First-principles data

Al5PBi2Sb2 in R3m, -0.8% biaxial strain in the (0001) plane; HISS; theoretical energy gap: 0.82 eV
Al2In3AsSb4 in R3m, -1.5% biaxial strain in the (0001) plane; r2SCAN+D4 (remark: doubtful: so small a gap may close between the k-points); theoretical energy gap: 0.04 eV